DFT results

When ZnCoSeS (I212121) is calculated with a study of an altermagnet's splitting in HSE06 (with r2SCAN's k-mesh correction), the average altermagnetic spin splitting (HSE06) is 0.102 eV.